Relaxed structures from a DFT study of Zn substituting for Al at the (211) twin boundary in θ-CuAl2

They can include metastable forms and reference structures, such as a clean host or a free molecule. Learned potentials proposed many of the starting structures, and made any amorphous part.

A bicrystal and its third vector (Al95Cu48Zn), relaxed in r2SCAN:
144
Lattice="6.8402 -4.8015 0.0013 1.689 9.603 -0.0124 -0.0177 -0.0331 28.132" pbc="T T T"
Cu 1.477 2.082 0.713
Cu 2.321 6.883 0.713
Al 4.47 -0.746 1.031
Al 5.316 4.054 1.019
Al 5.989 -3.613 1.333
Al 6.833 1.189 1.322
Al 1.55 -0.365 1.507
Al 2.395 4.437 1.495
Al 3.812 1.883 1.705
Al 4.657 6.683 1.705
Cu 6.8 -1.247 1.834
Cu 7.646 3.554 1.823
Cu 5.333 0.297 3.061
Cu 6.178 5.098 3.062
Al 1.466 2.055 3.264
Al 2.313 6.858 3.264
Al 5.318 -2.184 3.724
Al 3.009 -0.572 3.698
Al 6.163 2.617 3.711
Al 3.853 4.23 3.685
Al 7.641 -0.089 4.028
Al 8.485 4.71 4.018
Cu 3.811 1.759 4.246
Cu 4.656 6.561 4.246
Cu 2.292 3.211 5.412
Cu 3.138 8.012 5.415
Al 5.301 0.22 5.616
Al 6.146 5.021 5.617
Al 7.639 2.365 5.945
Al 6.795 -2.438 5.957
Al 2.308 0.747 6.061
Al 3.154 5.547 6.063
Al 3.8 -1.898 6.376
Al 4.644 2.906 6.363
Cu 7.64 -0.11 6.586
Cu 8.485 4.69 6.577
Cu 6.134 1.357 7.742
Cu 5.288 -3.445 7.755
Al 2.283 3.136 7.967
Al 3.128 7.936 7.971
Al 3.782 0.492 8.306
Al 4.627 5.293 8.309
Al 6.119 -1.117 8.369
Al 6.965 3.683 8.364
Al 0.793 1.005 8.717
Al 1.637 5.803 8.716
Cu 3.778 -1.974 8.925
Cu 4.622 2.824 8.91
Cu 2.286 -0.536 10.136
Cu 3.131 4.26 10.122
Al 5.273 -3.503 10.291
Al 6.12 1.301 10.278
Al 0.785 3.394 10.567
Al 1.64 8.202 10.574
Al 3.161 1.785 10.772
Al 4.013 6.588 10.771
Al 5.457 3.989 11.046
Al 4.611 -0.809 11.064
Cu 0.775 0.92 11.26
Cu 1.626 5.706 11.268
Cu 6.094 -2.337 12.334
Cu 6.955 2.468 12.321
Al 2.252 -0.649 12.719
Al 3.088 4.078 12.703
Al 7.002 -0.094 13.036
Al 7.86 4.737 13.035
Al 4.728 1.697 13.05
Al 5.554 6.507 13.063
Al 2.376 6.769 13.327
Zn 1.527 1.946 13.36
Cu 4.594 -0.721 13.629
Cu 5.448 4.07 13.607
Cu 6.161 -2.166 14.788
Cu 7.031 2.638 14.767
Al 3.187 0.729 15.081
Al 4.051 5.501 15.083
Al 1.689 3.507 15.351
Al 2.507 8.338 15.416
Al 6.111 0.284 15.573
Al 6.943 5.095 15.576
Al 3.849 -1.914 15.783
Al 4.711 2.873 15.767
Cu 0.837 1.167 15.896
Cu 1.702 5.957 15.862
Cu 2.328 -0.358 17.136
Cu 3.169 4.432 17.111
Al 6.189 -2.128 17.338
Al 7.039 2.662 17.321
Al 4.647 0.51 17.754
Al 2.337 2.12 17.771
Al 5.488 5.31 17.758
Al 3.183 6.912 17.774
Al 0.014 0.013 18.083
Al 0.866 4.818 18.078
Cu 3.848 -1.823 18.325
Cu 4.695 2.979 18.31
Cu 5.369 -3.275 19.49
Cu 6.215 1.526 19.475
Al 2.361 -0.281 19.693
Al 3.205 4.518 19.675
Al 0.867 2.374 20.009
Al 1.713 7.173 20.008
Al 5.355 -0.811 20.138
Al 6.198 3.989 20.125
Al 3.864 1.835 20.428
Al 4.707 6.633 20.43
Cu 0.022 0.045 20.636
Cu 0.867 4.848 20.637
Cu 2.375 3.382 21.805
Cu 3.218 8.183 21.805
Al 5.38 -3.202 22.044
Al 6.225 1.601 22.032
Al 3.881 -0.557 22.381
Al 1.543 1.055 22.422
Al 4.726 4.244 22.369
Al 2.387 5.856 22.422
Al 6.871 -1.069 22.789
Al 7.715 3.732 22.778
Cu 3.886 1.91 22.976
Cu 4.73 6.711 22.977
Cu 5.379 0.472 24.186
Cu 6.224 5.274 24.186
Al 2.39 3.435 24.341
Al 3.233 8.236 24.341
Al 6.876 -3.457 24.643
Al 7.72 1.345 24.631
Al 4.503 -1.855 24.843
Al 5.349 2.946 24.83
Al 3.051 0.743 25.112
Al 3.896 5.544 25.112
Cu 6.885 -0.975 25.345
Cu 7.73 3.826 25.333
Cu 1.569 2.279 26.395
Cu 2.414 7.08 26.395
Al 5.409 0.607 26.773
Al 6.254 5.406 26.774
Al 2.962 -1.782 27.12
Al 0.689 0.02 27.055
Al 3.807 3.02 27.107
Al 1.532 4.823 27.056
Al 6.156 -2.041 27.423
Al 7.002 2.76 27.411
Cu 3.066 0.648 27.676
Cu 3.911 5.448 27.677
